Simulation summary

| crystal | case | functional | remark | binding energy of the reactant on the surface before reaction (negative if bound) [eV] | reaction energy from the separated reactants to the product [eV] |
|---|---|---|---|---|---|
| Si(100)-(2×1), with one H on each dimer atom | etch step (*Ge)2(*SiH)SiF + HF(g) → (*Ge)(*SiH)SiF2 + *GeH (HF breaking the Si-Ge back bond; Ge in place of two of the site's Si neighbours), 1.18 nm² cell | r2SCAN+rVV10 | not checked against measurements | -0.37 | -0.76 |
| amorphous SiO<sub>2</sub> surface with an OH density of 4.1 nm⁻² | etch step (*O)3SiF + H(g) → (*O)2SiF• + *OH (H• breaking the Si-O back bond, from the O side), initial bond lengths at one Si site: Si–F 1.58 Å, Si–O 1.60, 1.61, 1.63 Å, cell area 1.45 nm² | rev-vdW-DF2//r2SCAN+rVV10 | not checked against measurements; one patch of a glass that a learned potential made; one site of one small amorphous model; the reference surface relaxed to a lower form; the surface is metastable, as it has a lower form | -0.09 | -0.50 |